Q: What does MACE-MPA-0 (machine-learned potential) give for Fe6CoNi5 in No. 123 (+3% equibiaxial strain in (001))?
A: The E(ε) − E(0) is 11.72 meV/atom and the mean biaxial stress (tension positive) is 4.761 GPa.